DFT results

At the r²SCAN level, hafnium zirconate (HfZrO₄) (space group P-4m2) shows a ΔH_f of -3.8 eV/atom.
According to r²SCAN, WRbCsO₂F₄ (space group Ama2) has a ΔH_f of -2.9 eV/atom.
At the r²SCAN+rVV10 level, Sc₃P₂Te (space group P6₃/mmc) shows a ΔH_f of -1.7 eV/atom.
According to r²SCAN, RuP (space group P-1) has a ΔH_f of -0.6 eV/atom.
At the r²SCAN level, AlGaS₃ (space group Cc) shows a ΔH_f of -1.0 eV/atom.
According to r²SCAN+rVV10, GaAl(H₂S)BrCl₅·H₂O (space group P2₁) has a ΔH_f of -1.2 eV/atom.
According to r²SCAN+U, FeSbO3 (space group Cm) has a ΔH_f of -1.5 eV/atom.
At the GGA-PBEsol level, dizirconium trioxide (Zr₂O₃) (space group Pmc2₁) shows a ΔH_f of -3.2 eV/atom.
At the r²SCAN+rVV10 level, Sn₂SbSe (space group R-3m) shows a ΔH_f of -0.2 eV/atom.
At the r²SCAN level, Zr8Ta3SbO26 (space group C2) shows a ΔH_f of -3.4 eV/atom.
At the r²SCAN level, W₂PbO₆ (space group Fm-3m) shows a ΔH_f of -2.0 eV/atom.
According to r²SCAN+U, Ni6CrO8 (space group Fm-3m) has a ΔH_f of -1.4 eV/atom.
According to r²SCAN, Ir4BeSi2 (space group P4/mmm) has a ΔH_f of -0.7 eV/atom.
According to r²SCAN, MgO (space group P63/mmc) has a ΔH_f of -2.9 eV/atom. Experiment gives MgO (Fm-3m) a formation enthalpy of -602 kJ/mol (298 K).
According to r²SCAN+rVV10, GaMgSiAs₃ (space group Cc) has a ΔH_f of -0.4 eV/atom.
At the r²SCAN+rVV10 level, Si₂TeS₃ (space group P2₁) shows a ΔH_f of -0.6 eV/atom.
According to r²SCAN+U, VCa₃O₄ (space group I4/mmm) has a ΔH_f of -3.0 eV/atom.
At the r²SCAN level, BIT (Bi₄Ti₃O₁₂) (space group I-43d) shows a ΔH_f of -2.3 eV/atom.
At the r²SCAN level, ZrCaSb (space group P4/nmm) shows a ΔH_f of -0.9 eV/atom.
According to r²SCAN, W₂TaGeSi₅ (space group P4/nmm) has a ΔH_f of -0.3 eV/atom.
At the r²SCAN+rVV10 level, Os₃Ti₃Si₂P (space group P-62m) shows a ΔH_f of -0.8 eV/atom.
At the GGA-PBEsol level, BaTh5P4 (space group P-3m1) shows a ΔH_f of -1.1 eV/atom.
According to r²SCAN, ZnTeO3 (space group Pnma) has a ΔH_f of -1.3 eV/atom. In experiments on ZnTeO3 (Pbca), the formation enthalpy is -717.4 kJ/mol (crystalline).
At the HSE level, AlCu₂Ge₂Si₂BAs₈ (space group P-4) shows a ΔH_f of -0.1 eV/atom.